InAuZrTe3 (P2_1/m)
functional: SevenNet-l3i5 (machine-learned potential)
remark: doubtful: it relaxed to a cell whose proportions differ from the given one's by over 8%
enthalpy of formation: -0.52 eV per atom

ordered In0.375Ga0.625N (Pm), neutral N self-interstitial, supercell size: 32 atoms
functional: r2SCAN
M_tot per cell: 1 μ_B
largest atomic spin magnetic moment: 0.261 μ_B

Sc2Ir (Fd-3m), Co substituting for Ir, 1 in 8
functional: HSE06
energy of substitution: 2.63 eV

NbPt9Zn2 (P4/mmm), neutral Pt vacancy (site 3 of 4), 24-atom cell
functional: HSE06
DOS near EF (about ±0.4 eV): 0.504 states/eV per atom